According to DFT-r2SCAN, Ga substituting for Mn in BaMn2PAs in I4mm (1 in 10) has a spin polarization near the Fermi level of -30.39 %, a total magnetic moment per cell of 40.76 μB and a maximum spin magnetic moment on a single atom of 4.164 μB.

According to DFT-r2SCAN, PtGaAgO$_{4}$ in Imma has a lattice parameter a of 6.009 Å, a lattice constant b of 6.387 Å and a cell length c of 8.818 Å.

According to TM, a (100)-oriented CuPdBaSb$_{2}$ surface in P4/nmm (9.3 Å film) (remark: doubtful: it includes the strain energy of another functional's geometry) has a surface energy σ of 0.85 J m-2.

At the HSE12s level, the (001) surface of Sc2ZnN in Cmcm (13.3 Å film) (remark: doubtful: it includes the strain energy of another functional's geometry) shows a surface energy σ of 1.43 J m-2.

At the PET-OMAD-S (machine-learned potential) level, YScGe2 in Pmc21 (remark: without LO-TO splitting) shows an ω$_{max}$(Γ) of 230 cm⁻¹.

At the DFT-r2SCAN level, a (110)-oriented ordered TiIn$_{0.8}$Ga$_{0.2}$ surface in P4/mmm (4.1 Å film) shows a surface energy σ of 1.43 J m-2.

At the DFT-HSE06 level, Bi substituting for Hf in SnHfSe3 in P-1 (1 in 6) (remark: doubtful: it includes the strain energy of another functional's geometry) shows a substitutional energy of 3.25 eV.

According to DFT-HSE06, a (10$\bar{1}$1)-oriented Al$_{4}$NiRh$_{2}$ surface in R$\bar{3}$m (14.1 Å film) (remark: doubtful: it includes the strain energy of another functional's geometry) has a surface energy σ of 2.05 J m-2.

According to DFT-r2SCAN, a neutral missing C atom (VC) (next to 2 Nb, 3 Ta and 1 Ti) in TiNb$_{2}$Ta$_{3}$C$_{6}$ in P$\bar{1}$ (24-atom cell) has a mean outward relaxation of the nearest neighbours around the defect of 0.056 Å and a maximum displacement of a host atom from its unrelaxed position of 0.076 Å.

At the DFT-PBEsol level, a (010)-oriented Sc$_{6}$Se$_{5}$S surface in C2/m (5.7 Å film) shows a N(E) within ~0.2 eV of E$_{F}$ of 0.584 states/eV per atom.

According to SOGGA, a (10-10) film of AuCu5 (about 12 Å thick ({11-20} on the underlying hexagonal axes)) has a work function of 4.40 eV.

At the DFT-HSE06 level, a (100)-oriented Al$_{3}$MoTi$_{2}$ surface in Cmmm (6.1 Å film) shows a N(E) within ~0.2 eV of E$_{F}$ of 0.454 states/eV per atom.

At the DFT-r2SCAN level, a neutral missing Pt atom (VPt) in AlCu$_{3}$Pt in R3m (35-atom cell, from the pure elements) shows an E$_{f}$ of 1.63 eV.

At the r2SCAN+D3(BJ) level, substitutional Se on the S site (SeS) (site 1 of 4) in SnMo$_{2}$WS$_{8}$ in P$\bar{6}$m2 (1 in 24) shows a calculated energy of the lowest unoccupied state relative to the highest occupied state of 0.112 eV.

At the DFT-PBEsol level, Ru substituting for Ga in zinc-blende GaAs in F-43m (1 in 16) (remark: doubtful) shows a substitutional energy of 2.21 eV.

At the r2SCAN+D3(BJ) level, a (100)-oriented AlCu$_{2}$BSe$_{4}$ surface in I$\bar{4}$ (13.4 Å film) shows an electron affinity (EA) of 4.85 eV.

At the DFT-HSE06 level, a thin (11$\bar{2}$0)-oriented layer of ZnMn$_{2}$C (about 8 Å thick (on the ordered crystal's own axes), with Cr for the outermost Mn) shows a N(E) within ~0.2 eV of E$_{F}$ of 0.265 states/eV per atom, a spin polarization near the Fermi level of 9.55 % and a maximum spin magnetic moment on a single atom of 2.916 μB.

According to DFT-HSE06, substitutional Bi on the Li site (BiLi) in LiNbO3-type TaLiO$_{3}$ (25% Bi) has a calculated largest gap near E$_{F}$ of 3.684 eV and a calculated energy of the lowest unoccupied state relative to the highest occupied state of 0.000 eV. Experiment gives undoped TaLiO3 (R3c) a band gap of 4.7 eV.

According to HSE03, the (110) surface of pyrite PdN2 in Pa-3 (3.4 Å film) (remark: doubtful: the gap is so narrow that the bands may be crossed or inverted) has a calculated E$_{g}$ of 0.14 eV.

According to r2SCAN+SOC, a neutral Pd antisite on the Au site (PdAu) in GaAu$_{2}$PdSc$_{4}$ in R$\bar{3}$m (32-atom cell) has a N(E) within ~0.4 eV of E$_{F}$ of 0.623 states/eV per atom.

According to AM05, ordered Cd$_{0.25}$Zn$_{0.75}$Te in R3m has a calculated largest gap near E$_{F}$ of 0.839 eV and a calculated energy of the lowest unoccupied state relative to the highest occupied state of 0.839 eV.

At the SevenNet-0 (machine-learned potential) level, substitutional Se on the P site (SeP) in Pt$_{5}$MgP in P4/mmm (1 in 4) shows a substitutional energy of 2.03 eV.

At the DFT-r2SCAN level, Rh substituting for Hf in rock-salt HfC in Fm-3m (1 in 16) shows a substitutional energy of 4.61 eV.

According to DFT-HSE06, Y$_{6}$AsBi$_{3}$Sb$_{2}$ in C2 (remark: doubtful: it includes the strain energy of another functional's geometry) has an E$_{form}$ of -1.32 eV per atom.